When Al4Mn2Sc (#139) is calculated with MACE-MPA-0 (machine-learned potential), the bulk modulus is 91 GPa.